Calculated properties

When HfTiCr2Mn2 (space group Imm2) (double counting: fixed, bands: pbesol, kelvin: 600) is calculated with PBEsol+DMFT at 600 K with a fixed double counting, the magnetic ions' share of the states at the poorer edge of the gap by DMFT, taken as 0 if there is no gap or a wide band sets it is 0.00 %.
We ran r2SCAN, by a search for non-collinear orders on MnInGaAlO6 (space group P3m1) and found that its net moment with spins free to turn is 0.00 μB per formula unit.
We ran HSE06+D3 on ordered Ag2Se0.5S0.5 (space group P21) and found that its volume is 18 Å³/atom.
When the (011) surface of Fr2Te (space group Pnma) is calculated with r2SCAN+rVV10, the surface energy is 0.3 J/m2.
We ran r2SCAN+DMFT at 600 K with a fixed double counting on VPd6Tl (space group Fm-3m) (double counting: fixed, bands: r2scan, kelvin: 600) and found that its magnetic ions' share of the states at the poorer edge of the gap by DMFT, taken as 0 if there is no gap or a wide band sets it is 0.00 %.
When MnP-type CoP is calculated with PBEsol with the coupling to phonons, the Sommerfeld coefficient γ is 2.97 mJ/(mol K²).
When LaCuSiTe4 (space group P4/nbm) is calculated with r2SCAN+rVV10, the volume is 30 Å³/atom.
We ran r2SCAN+rVV10 on CdGeN2 (space group Pna21) and found that its calculated band gap is 1.5 eV.